crystal; space group; case; theory; result
Ti-Ga compound TiGa7; No. 225; (001) biaxial strain, ε_∥ = +1%, ε_⊥ = 0; PBEsol; "DOS near E_F (about ±0.2 eV) 0.541 states/eV per atom; strain energy per atom 1.719 meV per atom; average in-plane stress (tensile positive) 1.771 GPa"
Y-Pt-Au compound Y3Pt2Au3; No. 189; -; LDA; DOS near E_F (about ±0.2 eV) 0.649 states/eV per atom
CdHg4Se2Te3; No. 12; -; TPSS; DOS near E_F (about ±0.2 eV) 0.441 states/eV per atom
Ba-Ag-Zn-Sn compound BaAg2ZnSn; No. 44; -; HSE06; DOS near E_F (about ±0.2 eV) 0.296 states/eV per atom